Calculated properties

MnPdCo5Ni [#38]
functional: PET-OMat-S (machine-learned potential)
compression modulus: 135 GPa

Pt4ZnAl3 [#139], (100) slab, 8.0 Å film
functional: GGA-PBEsol
γ_surf: 1.6 J/m²

NiCu2Al3 [#123], (101) slab, 11.2 Å film
functional: r²SCAN
N(E) within ~0.2 eV of EF: 0.325 states/eV per atom

ScTiPd2 [#123]
functional: GGA-PBEsol
V/N: 16 Å³/atom

Cd2OS [#8], (010) slab, 3.9 Å film
functional: GGA-PBEsol
γ_surf: 0.4 J/m²

EuHBr [#129], (100) slab, 4.1 Å film
functional: HSE
electron affinity χ: 2.4 eV

Ti3Co2Au3 [#189], (10-10) slab, 17.6 Å film
functional: PET-OMat-S (machine-learned potential)
γ_surf: 2.1 J/m²

Cd3Mg2ZnSe5Te [#8]
functional: r²SCAN
remark: doubtful
mh* (harmonic average over directions): 0.380 m0

PtAg5, (10-10)-oriented film, about 13 Å thick ({11-20} on the underlying hexagonal axes), with Cu for the outermost Ag
functional: HISS
remark: doubtful
E_vac − EF: 4.5 eV

fluorite-type PtSn2 [#225]
functional: HISS
N(E) within ~0.4 eV of EF: 0.263 states/eV per atom

AgCrTiS4 [P2/m], neutral Cr-on-Ti antisite, 28-atom cell
functional: HSE
remark: doubtful: the moment doesn't fit the electron count, so bands are partly filled on this k-mesh
calculated widest DOS gap near the Fermi level EF: 0.804 eV
calculated energy of the lowest unoccupied state relative to the highest occupied state: 0.000 eV
total magnetization of the cell: 14.75 μ_B
largest atomic spin magnetic moment: 3.029 μ_B

TiGaF5 [#15], neutral Ga_Ti defect, 28-atom cell, from the pure elements
functional: r²SCAN
remark: doubtful: it includes the strain energy of another functional's geometry
E_form: 4.0 eV

Ti2HfIr2CoGa2 [#115]
functional: r²SCAN
lattice parameter a: 3.931 Å
c-axis lattice parameter: 7.695 Å
calculated density: 11.97 g/cm³
mean nearest-neighbour distance: 2.638 Å
mean nearest-neighbour (NN) distance of gallium for a coordination number of 13: 2.812 Å

NbNi2 [Fd-3m], Mn substituting for Ni, 1 in 16
functional: HSEsol
N(E) within ~0.4 eV of EF: 0.646 states/eV per atom
spin polarization near the Fermi level: 5.99 %
total magnetization of the cell: 16.93 μ_B
largest atomic spin magnetic moment: 3.553 μ_B

Pt2AuCu [#194], (11-20) slab, 6.9 Å film
functional: HSEsol
remark: doubtful: it includes the strain energy of another functional's geometry
γ_surf: 1.9 J/m²

Y2ScAg3S6 [#157]
functional: WC
remark: doubtful: it includes the strain energy of another functional's geometry
energy relative to the composition-weighted average of YAgS2 and ScAgS2 in their P3m1 forms: 6.292 meV atom⁻¹